[r2SCAN+rVV10] Na2O4Sn3Yb9 in Cmmm: E_f = -1.79 eV/atom
[r2SCAN+U] O6PdTi2 in P42/mnm: E_f = -2.36 eV/atom
[r2SCAN+rVV10] Mg2O4Pd in P4122: E_f = -2.00 eV/atom
[DFT-r2SCAN] Ca5Mo2Re6O32 in P-1: E_f = -2.29 eV/atom
[r2SCAN+U] LiNd3CuHf(SO4)4(TeO3)4 in P1: E_f = -2.13 eV/atom
[DFT-r2SCAN] N5Zr4 in C2/m: E_f = -1.84 eV/atom
[r2SCAN+rVV10] NdRhO3 in P21/m: E_f = -2.40 eV/atom
[r2SCAN+rVV10] Co3Ga13Rb2 in Pmma: E_f = -0.17 eV/atom
[r2SCAN+rVV10] Hg3Mg8TcTe12 in P1: E_f = -0.64 eV/atom
[DFT-r2SCAN] GeO2STh2 in P4/nmm: E_f = -2.80 eV/atom
[r2SCAN+D4] Ag7C32N24Rh in P1: E_f = 0.51 eV/atom
[DFT-r2SCAN] F3K4Sn in I-43m: E_f = -2.21 eV/atom
[DFT-r2SCAN] BGe6In8O28P in Cm: E_f = -1.91 eV/atom
[DFT-r2SCAN] CSi in Pbca: E_f = -0.21 eV/atom; vs measured: CSi (phase not stated): formation enthalpy -65.3 kJ/mol (298 K)
[DFT-r2SCAN] Ir10Cu4Au16Be10Al5 in I4/m: E_f = -0.43 eV/atom
[r2SCAN+rVV10] AgClSb2Te3 in P21/m: E_f = -0.28 eV/atom
[DFT-r2SCAN] BaAl2C2 in P-3m1: E_f = -0.08 eV/atom
[r2SCAN+rVV10] Au2CuTaTe4 in Pma2: E_f = -0.23 eV/atom
[DFT-r2SCAN] RuTe2Zr in Pmna: E_f = -0.63 eV/atom
[r2SCANh] Be19Ge20P38Sn3 in P2: E_f = -0.27 eV/atom
[DFT-r2SCAN] Ti6TaPd9 in P4/nmm: E_f = -0.57 eV/atom
[DFT-r2SCAN] AsFe2 in R-3m: E_f = -0.04 eV/atom
[DFT-HSE06] Co2O3 in R-3c: E_f = -1.27 eV/atom
[DFT-HSE06] O35SW12 in P4mm: E_f = -2.04 eV/atom
[r2SCAN+rVV10] S2SbSr2 in P4/nmm: E_f = -1.79 eV/atom
[DFT-r2SCAN] ordered Sn0.025Ge0.625Si0.35 in P-4: E_f = 0.02 eV/atom
[DFT-r2SCAN] GeSi7 in P-43m: E_f = 0.00 eV/atom
[r2SCAN+rVV10] Bi2MoO9TiZn in Cm: E_f = -2.00 eV/atom
[r2SCAN0] Al7F24Pt in P-1: E_f = -3.65 eV/atom
[r2SCAN+rVV10] CsLiS in P4/nmm: E_f = -1.42 eV/atom
[DFT-r2SCAN] AcAlCaHfO6 in Pc: E_f = -3.60 eV/atom
[r2SCAN+rVV10] BiGaS3 in Cm: E_f = -0.60 eV/atom